Computed values

LDA gives a neutral B interstitial in Ca₃Mg₂Ag (No. 12) (36-atom supercell, elemental reference states) (remark: doubtful: it includes the strain energy of another functional's geometry) a formation energy of 1.55 eV. r²SCAN predicts that N-site B in La₃ZnN (No. 167) (sublattice concentration 1/6) has an a-axis lattice constant of 7.204 Å, a cell parameter along the c axis of 17.64 Å, a ⟨d⟩ from the doped site to its 6 NNs of 2.666 Å and a per-atom volume change ΔV/V0 of 2.213 %. r²SCAN+rVV10 gives a (110) slab of Mg₅Ni (No. 123) (8.8 Å thick film) a surface energy per unit area of 1.04 J/m2. TASK predicts that Sn-site In in SnZrBr₆ (No. 12) (sublattice concentration 1/4) has a net spin magnetisation per cell of 1 μB and a highest spin moment of any atom of 0.386 μB.